First-principles data

Within PBE+D3, a neutral vacancy on the K sublattice (V_K) in cubic perovskite KMgF₃ (40-atom cell) (remark: doubtful) is found to have a total magnetization of the cell of 0.002 μB and a maximum site-projected spin moment of 0.000 μB.

C substituting for Ga (C_Ga) (site 2 of 4) in ordered GaSe₀.₇₅S₀.₂₅ (P3m1) (1 in 16) was studied in PBE+D3(BJ) (remark: doubtful: the moment doesn't fit the electron count, so bands are partly filled on this k-mesh), where its total magnetization of the cell equals 0.556 μB and its maximum site-projected spin moment equals 0.062 μB.

A neutral vacancy on the Mg sublattice (V_Mg) in CdI2-type MgI₂ (27-atom cell) was studied in PBE+D3(BJ) (remark: doubtful: the moment doesn't fit the electron count, so bands are partly filled on this k-mesh), where its total magnetization of the cell equals 1.408 μB and its maximum site-projected spin moment equals 0.132 μB.

Within PBE+D3, a neutral Rb vacancy in CsRbTeBr6 (F-43m) (36-atom cell) is found to have a total magnetization of the cell of 0.966 μB and a maximum site-projected spin moment of 0.041 μB.